Simulation summary

monoclinic Ag2CO3, -2.4% uniaxial strain along [010], other dimensions held; WC (remark: doubtful); harmonic mean of the directional hole effective masses 1.162 mₑ
Ti3PbSr2O9 (#123), -1% biaxial strain in the (001) plane; DFT (PBE) (remark: doubtful); conduction-band effective mass 0.62 mₑ
AlIn2As2Sb (#156); DFT (PBEsol) (remark: without LO-TO splitting); highest-frequency Γ mode without LO–TO splitting 340 cm-1
B2 CsI, at 4 GPa; GW (G0W0 from PBE); computed band gap 5.51 eV; vs measured: CsI (Pm-3m) at ambient pressure: band gap 6.2 eV
Ba2SnPbO6 (P4/mmm); MACE-MPA-0 (machine-learned potential); incompressibility 113 GPa
ZnGaInO4 (#160), +2% biaxial strain in the (0001) plane; DFT (PBEsol); a 3.381 angstrom; unit-cell parameter c 25.25 angstrom; density ρ 6.257 g/cc; ⟨dNN⟩ 1.988 angstrom; d_min(O–first shell) 1.931 angstrom; first-shell O bond distance (max.) 2.214 angstrom; vs measured: ZnGaInO4 (R-3m): density 6.1 g/cm³ (single crystal, epitaxial film, X-ray reflectivity)
InAg2Au (#187); DFT (r2SCAN); density of states within about 0.2 eV of the Fermi energy 0.249 states/eV per atom
Ba2HfS4 (I4/mmm); PET-OMat-S (machine-learned potential); ΔHf -1.93 eV/atom
Ta3Zr3Sb2 (Pmm2); DFT (PBE); average volume per atom 20.2 Å3/atom
Pt3CoSi8 (#47); MACE-MPA-0 (machine-learned potential); minimum optical phonon frequency ω_min at the Γ point (imaginary modes negative) 50.50 cm-1
CoFePt (#107); MACE-MPA-0 (machine-learned potential) (remark: doubtful: it relaxed to a cell whose proportions differ from the given one's by over 8%); incompressibility 197 GPa
PbSnMgBr6 (#149), at 2 GPa; RPBE; computed direct band gap 1.992 eV